DFT results

SrZrTeO6 (P312), neutral Li interstitial (Li_i), 27-atom supercell by r2SCAN => largest shift of a host atom 0.105 Å
Ga4Al4N7As (Cm), neutral O interstitial (O_i), 32-atom supercell by r2SCAN => largest shift of a host atom 0.446 Å
ordered Cd0.2Hg0.2Zn0.6Te (P1), neutral Hg self-interstitial (Hg_i), 30-atom supercell by r2SCAN => largest shift of a host atom 0.723 Å
MnV2ZrO6 (R3), neutral H interstitial (H_i), 40-atom supercell by r2SCAN => largest shift of a host atom 0.175 Å
VWIr2 (P4/mmm), neutral H interstitial (H_i), 32-atom supercell by r2SCAN => largest shift of a host atom 0.071 Å
Ca3Cu2Zn2P4 (P-3m1), neutral H interstitial (H_i), 44-atom supercell by r2SCAN => largest shift of a host atom 0.244 Å
CaPt3B (P-6m2), neutral Ca-on-Pt antisite defect (Ca_Pt), 30-atom supercell by r2SCAN => largest shift of a host atom 0.261 Å
KHBrI (Pm), neutral K interstitial, 48-atom cell by PBEsol => largest shift of a host atom 1.994 Å
NaLa2TlTe4 (P2/m), neutral La self-interstitial (La_i), 32-atom supercell by r2SCAN => largest shift of a host atom 3.100 Å
MgCr2Te4 (Fd-3m), neutral Cu interstitial (Cu_i), 28-atom supercell by r2SCAN => largest shift of a host atom 0.101 Å
Sr3Au4Al2 (C2/m), neutral Sr interstitial, 27-atom cell by r2SCAN => largest shift of a host atom 1.523 Å
TaPd5Zn4 (P4/mmm), neutral Ta vacancy (V_Ta), 40-atom supercell by r2SCAN => largest shift of a host atom 0.116 Å